Simulation summary

| Crystal | Space group | Case | Functional | Remark | Result |
|---|---|---|---|---|---|
| orthorhombic Eu₂PdH₄ (europium palladium hydride) | Pnma | (100) facet, terminated by a half layer of Eu₂H₂ over Eu, 3 H, Pd, Pd, 3 H, Eu and Eu₂H₂ | r²SCAN | The ionisation energy lies outside the usual range, so it may be wrong | moment within spheres of topmost atoms (Eu) 6.71 μB |
| melilite-type Ba₂FeGe₂O₇(100) surface | - | terminated by Ba over O and GeO | r2SCAN+U | - | moment within spheres of topmost atoms (Fe) 3.27 μB |
| triclinic Mn₃Al₂Si₃ (manganese aluminum silicide) | P-1 | (10-1) facet, terminated by MnAl over Si | r²SCAN | - | moment within spheres of topmost atoms (Mn) 2.98 μB |
| β-FeB(001) surface | Pnma | terminated by FeB over FeB | r²SCAN | - | moment within spheres of topmost atoms (Fe) 2.31 μB |
| Ruddlesden-Popper Sr₂MnO₄(001) surface | - | terminated by O over Sr | r2SCAN+U | - | moment within spheres of topmost atoms (Mn) 2.55 μB |
| orthorhombic CrOF(001) surface | Pmmn | terminated by F over Cr | r2SCAN+U+rVV10 | - | moment within spheres of topmost atoms (Cr) 2.45 μB |
| C12H12Cl4Cu2N6 | C2/c | (001) surface, ending in H over CH, H (out of CuH), C (out of C2H), C, Cl, N, C, CH (out of C2H), Cu (out of CuH), C and NH2Cl | r2SCAN+rVV10 | - | moment within spheres of topmost atoms (Cu) 0.57 μB |
| FeO | C2/c | (111) surface, ending in O over 2 Fe | r2SCAN+U | - | moment within spheres of topmost atoms (Fe) 3.31 μB |
| triclinic C₁₈H₂₀CuN₄O₆(1-11) surface | P-1 | terminated by H over OH₄ | r2SCAN+rVV10 | - | moment within spheres of topmost atoms (Cu) 0.63 μB |
| orthorhombic Rb₂MnTe₂ (rubidium manganese telluride) | Ibam | (110) facet, terminated by Rb over Te | r2SCAN+rVV10 | - | moment within spheres of topmost atoms (Mn) 4.30 μB |
| thortveitite-type Mn₂As₂O₇(110) surface | - | terminated by 2 O over Mn | r2SCAN+U | - | moment within spheres of topmost atoms (Mn) 4.12 μB |
| tetragonal Ni-Pd compound NiPd₅(103) surface | P4/mmm | terminated by NiPd₅ over NiPd₅ | r²SCAN | - | moment within spheres of topmost atoms (Pd) 0.34 μB; moment within spheres of topmost atoms (Ni) 1.22 μB |
| tetragonal Mn₃Co₄Si (manganese cobalt silicide) | I4/mmm | (114) facet, terminated by Mn₃Co₄Si over Mn₃Co₄Si | r²SCAN | - | moment within spheres of topmost atoms (Co) 1.61 μB; moment within spheres of topmost atoms (Mn) 3.59 μB |
| tetragonal Y-Fe-Rh-Ga compound YFeRh₄Ga₂(112) surface | P4/mmm | terminated by 2 Rh over YFeGa₂ | r²SCAN | - | moment within spheres of topmost atoms (Rh) 0.20 μB; moment within spheres of topmost atoms (Fe) 3.42 μB |
| monoclinic CuCo(PO₄)₂(001) surface | P2₁/m | terminated by O over P | r²SCAN | The electron affinity lies outside the usual range, so it may be wrong | moment within spheres of topmost atoms (Co) 2.76 μB |
| orthorhombic PuSi (plutonium silicide) | Pnma | (100) facet, terminated by Pu over Si | r²SCAN | - | moment within spheres of topmost atoms (Pu) 5.32 μB |
| Heusler Co₂NbAl(100) surface | Fm-3m | terminated by a half layer of Co over NbAl | r²SCAN | - | moment within spheres of topmost atoms (Co) 0.96 μB |
| Ti4NiIr3 | I4/mmm | (114) surface, ending in Ti4NiIr3 over Ti4NiIr3 | r²SCAN | - | moment within spheres of topmost atoms (Ni) 0.08 μB |
| tetragonal Sr₅InGe₂ (strontium indium germanide) | I4/mcm | (001) facet, terminated by a half layer of In over 2 Sr | r²SCAN | - | moment within spheres of topmost atoms (In) 0.66 μB |
| LiGdCl4 | I41/a | (112) surface, ending in half a plane of Cl over Cl, half a plane of Cl and Cl | r²SCAN | - | moment within spheres of topmost atoms (Gd) 6.94 μB |
| Co3Ni4 | I4/mmm | (101) surface, ending in Ni over Co, Ni, Co, Ni and Co | r²SCAN | - | moment within spheres of topmost atoms (Ni) 0.87 μB; moment within spheres of topmost atoms (Co) 2.07 μB |
| triclinic C₁₂H₁₀Eu₂O₁₆(1-10) surface | P-1 | terminated by H over a half layer of O and H | r2SCAN+rVV10 | - | moment within spheres of topmost atoms (Eu) 6.02 μB |
| monoclinic CeY₃S₆ (cerium yttrium sulfide) | P2₁/m | (001) facet, terminated by S over YS | r²SCAN | - | moment within spheres of topmost atoms (Ce) 0.99 μB |
| delafossite CuFeO₂(11-20) surface | R-3m | terminated by CuFeO₂ over CuFeO₂ | r2SCAN+U | - | moment within spheres of topmost atoms (Fe) 3.69 μB |